Computed values

HSE06 (relaxed in HSE06) gives substitutional N at the O site in low-density amorphous InGaZnO4 (ρ = 5.24 g/cm³) (O site, original bond lengths 1.82 Å (Ga), 1.90 Å (Zn), 2.11 Å (In)) (remark: a learned potential made the glass; not checked against measurements, and a related check on crystals missed; one site in one model; includes a lasting rearrangement of the glass) an effective U parameter (correlation energy) of 0.68 eV.